HSE06+D3(BJ) gives Cl substituting for S (site 1 of 3) in TaMoS3Se [Cm] (1 in 18) an electronic DOS in a window of about ±0.4 eV centered on the Fermi energy of 0.331 states/eV per atom.